First-principles data

* SnFCl in P4/nmm: PBE ρ_calc 4.716 g cm⁻³, avg. NN distance rNN 2.693 Å, a 4.031 Å, c-axis length 7.505 Å, average nearest-neighbor distance at the 4-coordinate Sn site 2.515 Å